Calculated properties

DFT-r2SCAN run on LaY2S4 [Cmcm] finished: bulk modulus B = 78 GPa
DFT-r2SCAN run on FeNi5P [P4/mmm] finished: bulk modulus B = 208 GPa
DFT-r2SCAN run on ScHf2Pd4Si4 [Immm] finished: bulk modulus B = 168 GPa
DFT-r2SCAN run on ScNiCu2 [I4/mmm] finished: bulk modulus B = 134 GPa
DFT-r2SCAN run on Ca4Pd3Si [Pmm2] finished: bulk modulus B = 48 GPa
DFT-r2SCAN run on Y4GaPSe2 [P2/m] finished: bulk modulus B = 74 GPa
r2SCAN+rVV10 run on Ba2RhBi6 [P-3m1] finished: bulk modulus B = 47 GPa
DFT-r2SCAN run on Fe2Sb3As [Pm] finished: bulk modulus B = 79 GPa
DFT-r2SCAN run on Ca3PdAl3 [C2/m] finished: bulk modulus B = 45 GPa
DFT-r2SCAN run on Ba5SrAu4 [C2/m] finished: bulk modulus B = 19 GPa
r2SCAN+rVV10 run on C15H24Cl2FeN24O8 [R3] finished: bulk modulus B = 15 GPa
DFT-r2SCAN run on LaMnRuSi2 [I-4m2] finished: bulk modulus B = 120 GPa
r2SCAN+rVV10 run on Ca7Bi3N2 [I4/mmm] finished: bulk modulus B = 53 GPa
r2SCAN+U run on hexagonal holmium manganite [P6_3cm] finished: bulk modulus B = 172 GPa
DFT-r2SCAN run on Ti4Pd4Au [I4/mmm] finished: bulk modulus B = 166 GPa
DFT-r2SCAN run on CaMg2TeO6 [R3] finished: bulk modulus B = 135 GPa
DFT-r2SCAN run on Ti5Fe6Al [Immm] finished: bulk modulus B = 207 GPa
DFT-r2SCAN run on BaCu6P4 [I4/mmm] finished: bulk modulus B = 92 GPa
DFT-r2SCAN run on SrLa2Zn9 [R-3m] finished: bulk modulus B = 62 GPa
DFT-r2SCAN run on Y8CuAl2 [C2/m] finished: bulk modulus B = 48 GPa
DFT-r2SCAN run on Sr4Pd [Pm-3m] finished: bulk modulus B = 20 GPa
r2SCAN+rVV10 run on BaAl4Se7 [Pc] finished: bulk modulus B = 35 GPa
DFT-r2SCAN run on TiTa2W [P4/mmm] finished: bulk modulus B = 198 GPa
r2SCAN+rVV10 run on orthorhombic acetic acid (C2H4O2) finished: bulk modulus B = 12 GPa
r2SCAN+U run on NaCo(SO4)F·2H2O [P2_1/m] finished: bulk modulus B = 47 GPa
r2SCAN+U run on CuMn2CrO6 [P1] finished: bulk modulus B = 193 GPa
DFT-r2SCAN run on Ca2RhZn2 [Immm] finished: bulk modulus B = 55 GPa
DFT-r2SCAN run on Lu2FeB6 [Pbam] finished: bulk modulus B = 212 GPa
DFT-r2SCAN run on Pt4GaSn [P4/mmm] finished: bulk modulus B = 176 GPa
r2SCAN+rVV10 run on Cu3Mg(OH)6Cl2 [P-3m1] finished: bulk modulus B = 52 GPa
r2SCAN+U+rVV10 run on VSe2F5 [P-1] finished: bulk modulus B = 36 GPa
r2SCAN+U run on Ca2CrO3(PO4) [Cm] finished: bulk modulus B = 86 GPa